First-principles data

crystal & case & theory & remark & ¹⁷O quadrupole coupling constant (C_Q) [MHz] \\
\hline
InGaZnO₄ (amorphous, quench rate = 3 K/ps) & O atom (bonded to 1 In, 1 Ga and 1 Zn; 2.74 Å from the defect) at an O vacancy (charge 0; the missing O was bonded to 2 Ga and 1 Zn; nearest metals Ga at 1.4 Å, Zn at 1.4 Å, Ga at 2.1 Å, Zn at 3.5 Å and Zn at 3.6 Å) & HSE06 on r2SCAN geometries & such values missed their lab check; a learned potential made the glass & 5.61 \\